Computed values

## amorphous HfO2 with 6.7 OH per nm², reaction [C8H17O3P]* + HfCl4 → Cl* + [C8H17O3P]HfCl3* at a full inhibitor layer of octylphosphonic acid (bound by OctPO3H2 + OH* → PC8H17O3* + H* + H2O; 5.0 per nm²), 1.19 nm² cell, gas at 10 Pa
transition-state theory on r2SCAN+rVV10 results
remark: not checked against measurements; one patch of a glass that a learned potential made; the reference layer relaxed to a lower form; the top may be a constrained point on the way into the layer; with estimated vibrations
activation energy for reaction out of the adsorbed state from the Arrhenius equation at 250 °C: 1.64 eV
log10 of the prefactor of the reaction from the adsorbed state in s⁻¹ at 250 °C: 11.4
log10 of the rate constant from the adsorbed state in s⁻¹ at 250 °C: -4.4
log10(k_−1/s⁻¹) for the reverse step at 250 °C: 4.8
log10 of the forward turnover frequency in s⁻¹ at 250 °C, neglecting the reverse reaction: -14.4